{"formula": "process NbI2(g) + e⁻ → NbI(g) + I⁺(g) + 2e⁻", "xc": "B2GP-PLYP-D3(BJ)//ωB97X-D3(BJ)", "remark": "not checked against measurements; includes a large, rough spin-orbit shift", "thermochemical reaction threshold ΔE(0 K) [eV]": 13.93}
{"formula": "intermediate in the aqueous oxidation of the Si-Si bond of SiF-Si under the dimer of a nine-atom cage cut from Si(100) and capped with H (a cluster model of silicon) by HO2⁻", "case": "3 further explicit waters, etchant at 1 mol/L, multistep oxidation; at this point: adduct", "xc": "B3LYP-D4/C-PCM", "distance between the central Si and the leaving Si [Å]": 2.372, "length of the new Si-O bond [Å]": 1.759, "angle subtended at the central atom by the added group and the leaving group [degrees]": 130}
{"formula": "gas-phase ligand exchange Pt(acac)2 + AlH(CH3)2 → PtH(acac) + Al(acac)(CH3)2", "case": "acac: acetylacetonate", "xc": "PW6B95-D3(BJ)//ωB97X-D3(BJ)", "remark": "not checked against measurements", "298 K activation enthalpy for the singlet channel measured from the separated-reactant asymptote [kJ/mol]": -20.4}
{"formula": "non-crystalline In–Ga–Zn oxide with [In]:[Ga]:[Zn] = 3:2:1", "case": "In atom (bonded to 5 O at 2.09 to 2.21 Å), defect-free, melt-quenched sample 2", "xc": "HSE06 on r²SCAN geometries", "remark": "such values missed their lab check, which had only other elements; a learned potential made the glass; the sign means little, as η is near 1", "QCC C_Q for In-115 [MHz]": -256}
{"formula": "a-Al2O3 (7.2 OH/nm²)", "case": "reaction CF3COOH → O2CCF3* + H*, slab cell with a surface area of 1.11 nm²", "xc": "rev-vdW-DF2//r²SCAN+rVV10", "remark": "r2SCAN+rVV10 missed its lab check on barriers; one patch of a glass that a learned potential made; other bonds change too; the slab has a lower form", "activation energy from the adsorbed state [eV]": 0.06, "apparent barrier (transition state vs. separated reactants) [eV]": -1.17}
{"formula": "amorphous SiO2 with 4.1 OH per nm²", "case": "H2 adsorbed on a full inhibitor layer of (dimethylamino)trimethylsilane (bound by SiMe3(NMe2) + H* → SiC3H9* + C2H7N; 2.8 per nm²), 1.45 nm² cell", "xc": "optB88-vdW//r²SCAN+rVV10", "remark": "r2SCAN+rVV10 missed its lab check on layers' densities and losses; one patch of a glass that a learned potential made; the slab has a lower form", "E_ads of the molecule (negative = bound) [eV]": -0.05}
{"formula": "layer of CO adsorbed on the molybdenum/silicon-terminated (110) face of tetragonal-phase MoSi2", "case": "lateral cell area: 1.25 nm²", "xc": "rev-vdW-DF2", "remark": "not checked against measurements; a forced packing, past saturation", "average chemisorption or physisorption energy per adsorbate at 12.0 per nm², negative if bound [eV]": -1.09, "average chemisorption or physisorption energy per adsorbate at 13.6 per nm², negative if bound [eV]": -0.89, "average chemisorption or physisorption energy per adsorbate at 16.8 per nm², negative if bound [eV]": -0.54}
{"formula": "P4mm PbTiO3(001) ferroelectric capacitor with RuO2-terminated SrRuO3(001) top and bottom electrodes in short circuit", "case": "single-domain PbO-terminated slab, 17 cation layers thick, cubic perovskite SrRuO3 constrained to the slab's in-plane lattice, abrupt contacts", "xc": "PBEsol on r²SCAN+rVV10 geometries", "remark": "not checked against measurements; a band edge is near the Fermi level in r2SCAN+rVV10, so carriers may spill into the film", "out-of-plane electric field Ez inside the film (negative if antiparallel to P) [MV/cm]": -3.6}
{"formula": "aqueous conversion of [WO2(HPO4)(OH)2(H2O)]²⁻ (octahedral, singlet, ligand bound by 1 phosphoryl O, protonated at phosphoryl O) to [WO2(PO4)(OH)(H2O)]²⁻ (octahedral, singlet, ligand bound by 2 phosphoryl O)", "case": "balanced by liquid water; ligand, in any protonation state: phosphate", "xc": "ωB97M-V/SMD//B3LYP-D4 with 12 explicit outer waters and a learned potential's vibrations", "remark": "not checked against measurements; unsure by about 10 kJ/mol", "standard-state Gibbs free energy change (25 °C) [kJ/mol]": 8.0}
{"formula": "DEA reaction of an isolated Si(CF3) molecule yielding Si⁻ and neutral CF3", "xc": "CCSD(T)//ωB97X-D3(BJ)", "remark": "not checked against measurements", "thermochemical reaction threshold ΔE(0 K) [eV]": 1.42}
{"formula": "CH4 on clean NiSi(010) (Pnma setting, b the shortest axis)", "case": "undissociated, 0.89 molecules/nm²", "xc": "vdW-DF2", "remark": "not checked against measurements; the thin slab distorts; the surface is metastable, as it has a lower form", "E_ads (negative for stable adsorption) [eV]": -0.13}
{"formula": "Ruddlesden-Popper Sr3Ti2O7 with 1 La_Sr + 1 Sc_Ti in a supercell of 2 formula units", "case": "lowest arrangement found, stress-free, space group P1, the ideal Ruddlesden-Popper cell's axes a ≤ b", "xc": "r²SCAN+rVV10", "remark": "not checked against measurements; includes local shifts around the defects", "average a-axis polar displacement of titanium atoms [Å]": 0.002, "mean Ti polar displacement along the b axis [Å]": 0.034, "mean Ti polar displacement along the c axis [Å]": 0.081}
{"formula": "O-site N dopant in low-density a-InGaZnO4 (5.53 g/cc)", "case": "where the host O had bonds of 1.98 Å to Zn and 2.15, 2.40 and 2.40 Å to In, Fermi level at the bottom of the conduction band, with respect to 1/2 N2 and 1/2 O2", "xc": "DD-PBE0", "remark": "a learned potential made the glass; not checked against measurements, and a related check on crystals missed; a single hole may be bound too weakly; one site in one model", "formation energy of the defect in the 0 charge state [eV]": 4.62}
{"formula": "amorphous In-Ga-O with In:Ga = 1:1", "case": "O atom (bonded to 2 In and 2 Ga at 1.96 to 2.31 Å), defect-free, melt-quenched sample 2", "xc": "r²SCAN with semicore states", "remark": "such values missed their lab check; a learned potential made the glass", "C_Q (e²qQ/h) of ¹⁷O [MHz]": -0.70}
{"formula": "polar orthorhombic Pca2₁ HfO2 with an O vacancy at the 180° domain wall on (010)", "case": "defect with charge 0 at (0.25, 0.75, 0.25) of the nonpolar parent unit cell, 3-coordinate oxygen site, one per 106 Å² of a Pbca-like wall that reverses the tetragonal pattern and keeps the polar layers in register", "xc": "r²SCAN on r²SCAN+rVV10 geometries", "remark": "not checked against measurements", "energy of attraction between the defect and the domain wall (negative if they repel) [eV]": 0.011, "unsigned energy difference of the defect between the two domains [eV]": 0.002}
{"formula": "reaction Cu(P(CH3)3)(Cp)* + O* → Cu(cyclo[CCHCHCHCH])(P(CH3)3)* + OH* on Cu(111)", "xc": "harmonic transition-state theory on r²SCAN+rVV10//rev-vdW-DF2", "remark": "the same calculation in rev-vdW-DF2 missed its lab check on barriers; a lower minimum lies just before the saddle", "log10 of the forward rate constant in s⁻¹ at 200 °C, per site at unit coverages": 12.3, "log10 of the forward rate constant in s⁻¹ at 300 °C, per site at unit coverages": 12.4, "log10 of the forward rate constant in s⁻¹ at 400 °C, per site at unit coverages": 12.5}